Calculated properties

With optB86b-vdW on r2SCAN geometries, we obtain for interstitial iridium diffusion in RhSi [#62] (lattice parameters b < a < c) (remark: not checked against measurements) an E_m along [010] of 1.30 eV, a 3D migration barrier of 2.24 eV, a dissolution energy of Ir at the rate-limiting saddle point (reference: bulk iridium) of 4.07 eV, an energy cost of the true interstitial over the most stable form, where it replaces a host atom on its site of 0.27 eV and a direct interstitial hopping barrier (no intermediate substitutional configuration) of 1.84 eV.
Calculations on the band of the O-H stretch of OH bonded to three Y (one mode per cell) at the reacting site after the step O-H* + MoO2Cl2 → O-MoO2Cl* + HCl on hydroxylated bixbyite Y2O3(111) surface with 3.1 bridging OH/nm² (cell covering 1.9 square nanometres) with rev-vdW-DF2 (remark: the product may have lower forms) yield an average length of the stretching bonds of 0.971 Å.
Calculations on the etch step F(g) → F (on its neighbour Si), with the surface's Si-Si parted (the first reaction of F• near the Ge-Si back bond of (*Si)2(*SiF)GeF; Ge in place of the reacting Si atom) on silicon (100)-(2×1) with a single fluorine on each dimer atom (simulation cell with a 1.18 nm² cross-section parallel to the surface) with HSE06-D3(BJ)//r2SCAN+rVV10 with a CCSD(T) cluster correction (remark: not checked against measurements) yield a ΔE from the separated reactants to the product of -3.16 eV.
Calculations on an ordered monolayer of the carboxylic acid C11H5F17O2 (R-COOH → RCOO* + ½ H2, R = 1H,1H,2H,2H-perfluorodecyl) on pristine (111) facet of Pd (1-molecule cell, 3.05 molecules/nm²) with optB88-vdW on rev-vdW-DF2 geometries (remark: this kind of calculation missed its lab check; r2SCAN+rVV10's magnetism here may be an artefact; such changes were mostly too negative; noisy by about 0.05 eV) yield a WF shift vs. uncoated substrate of 0.63 eV.
Calculations on S on N's site next to S on N's site in wurtzite AlN [P63mc] (charge 0) with r²SCAN (remark: such values missed their lab check, which had only other elements) yield an Al 2p XPS binding energy shift from the pristine host (initial-state approximation, one atom 1.8 Å away from the defect center) of -0.82 eV, an Al 2p XPS binding energy shift from the pristine host (initial-state approximation, one atom 2.6 Å away from the defect center) of 0.41 eV, an initial-state ΔE_B(Al 2p), defective minus perfect crystal, for a single atom 2.7 Å from the defect centre (lower signed value of 2 site types there) of 0.25 eV, an Al 2p BE shift vs. defect-free bulk in the initial-state approximation (single atom 2.7 Å from the defect centre, higher-valued of 2 environments at this distance) of 0.39 eV, an Al 2p XPS binding energy shift from the pristine host (initial-state approximation, one atom 2.8 Å away from the defect center) of 0.34 eV and an Al 2p XPS binding energy shift from the pristine host (initial-state approximation, one atom 3.3 Å away from the defect center) of -0.39 eV.
With PBEsol on HSE06 geometries, we obtain for gold replacing aluminum in α-Al2O3 (charge +1, spin 1/2, about C1 symmetry, nucleus: O with 3 Al at 1.84 to 2.00 Å and 1 Au at 2.16 Å, 2.16 Å from the atom with the most spin) an isotropic hyperfine parameter a for ¹⁷O of -61.7 MHz, an anisotropic part b of the ¹⁷O hyperfine interaction (A∥ = a_iso + 2b) of -37.0 MHz and a Voronoi spin population of the atom of 0.220 electrons.
With r2SCAN on HSE06 geometries, we obtain for tellurium replacing oxygen in monoclinic HfO2 [#14] (charge -1, spin 1/2, on the O site with 3 Hf at a mean 2.08 Å, about C1 symmetry, nucleus: Te with 4 Hf at 2.58 to 2.91 Å and 4 O at 2.68 to 2.95 Å, part of the defect, 2.58 Å from the atom with the most spin) a Voronoi spin population of the atom of 0.010 electrons.
Calculations on hexagonal La2O3(0001) with 11.6 HF nm⁻² adsorbed on the initially clean surface (simulation cell with a 1.20 nm² cross-section parallel to the surface) with r2SCAN+rVV10 (remark: a rebuilt layer, which a real surface needn't reach; from a provisional projection) yield an initial mean ICOHP of intact O–La backbonds, surface O later bonded to 1 added H of -3.91 eV and a bond-averaged ICOHP for intact back bonds from surface O with 1 added H to neighboring La, after modification of -2.73 eV.
Calculations on a Ga atom (bonded to 5 O; to 4 O without the defect; 3.71 Å from the defect) at an O vacancy with one H 2.4 Å away (charge -1; as H on metal; the missing O was bonded to 1 In and 2 Ga; the metals nearest to the vacant site are Ga at 1.3 Å, In at 1.9 Å, Ga at 2.2 Å, Ga at 3.6 Å and In at 3.6 Å) in In-Ga-O in the amorphous phase (In:Ga at. ratio 1:1) with LAK on r2SCAN geometries (remark: such values missed their lab check; a learned potential made the glass; metals trap two of the electrons, and in HSE06 such forms are almost never as stable as charge +1) yield a C_Q (e²qQ/h) of ⁷¹Ga of -13.5 MHz.
Calculations on an O atom (bonded to 2 In, 1 Ga and 1 Zn; 3.89 Å from the defect) at an O vacancy (charge +2; the missing O was bonded to 2 In, 1 Ga and 1 Zn; nearest metals Ga at 2.0 Å, In at 2.1 Å, Zn at 2.2 Å, In at 2.2 Å and In at 3.4 Å) in amorphous 3:2:1 indium-gallium-zinc oxide with HSE06 on r2SCAN geometries (remark: such values missed their lab check; a learned potential made the glass) yield a NQCC C_Q for ¹⁷O of -3.17 MHz.
With r2SCAN+rVV10 with HSE06 band edges, we obtain for interstitial Ru in MgZnSe2 [P-4m2] (an ordered alloy) (remark: a lower state may be missing; a charge may not be stable) a lowest stable net charge of -1 e.
With transition-state theory with Eckart tunneling on ωB97M-V//ωB97X-D3(BJ), we obtain for the protolysis of Rh(MeCp)(C6H8) with HCOOH in the gas phase, yielding Rh(HCOO)(C6H8) + MeCpH (MeCpH: 1-methylcyclopentadiene, chd: 1,3-cyclohexadiene) (remark: this method missed its lab check on rates) a decadic logarithm of the fraction of reactive collisions in the infinite-pressure limit at 100 °C of -21.1, a decadic logarithm of the fraction of reactive collisions in the infinite-pressure limit at 200 °C of -18.0, a decadic logarithm of the fraction of reactive collisions in the infinite-pressure limit at 300 °C of -15.9 and a decadic logarithm of the fraction of reactive collisions in the infinite-pressure limit at 400 °C of -14.3.
With optB88-vdW//rev-vdW-DF2, we obtain for the reaction Al(CH3CH(CH2)CH3)2(iPr-amd)* → Al(CH3CH(CH2)CH3)(iPr-amd)* + CH3CH(CH2)CH3* on Al/Cu-terminated η2-CuAl(001) (axes b < c < a) (iPr-amd: N,N'-diisopropylacetamidinate) (remark: this method puts whole depositions too far uphill) a reaction energy at infinite separation of the adsorbed species of -1.06 eV.
With ωB97X-D3(BJ), we obtain for the reactant complex of the gas-phase abstraction Rh(EtCp)(chd) + OH → Rh(cyclo[CH2CHCHCHCHCH])(EtCp) + H2O (doublet; chd: 1,3-cyclohexadiene) a C–H separation for the bond that undergoes scission in the reaction of 1.10 Å, a carbon-hydrogen bond order from Mayer analysis for the bond that the reaction breaks of 0.92, an O–H distance (bond formed in the reaction) of 2.33 Å and an O-H Mayer bond order (bond formed by the reaction) of 0.00.
With rev-vdW-DF2, we obtain for an ordered monolayer of the carboxylic acid C12H25NO2 (R-COOH → RCOO* + ½ H2, R = 11-aminoundecyl) on pristine (111) facet of Au (2-molecule cell, 3.92 molecules/nm²) (remark: not checked against measurements; without the herringbone reconstruction) an energy of reaction per attached molecule starting from the unfunctionalised substrate and the gas (negative if downhill) of -0.70 eV, a reaction energy per unit area relative to the uncoated surface and gas-phase molecules (negative = favorable) of -2.7 eV/nm² and a surface work function prior to functionalisation of 5.49 eV.
With r²SCAN, we obtain for an isolated [110] nanowire with a diameter of 0.8 nm, made of Al2Sc [#227] (15 atoms/cell, cell formula Al10Sc5) (remark: magnetic here, unlike the bulk, perhaps spuriously) a mean bond-length relaxation (d_relaxed − d_ideal)/d_ideal from the ideal cut of -2.1 % and a maximum transverse internuclear separation d_max in the wire of 6.8 Å.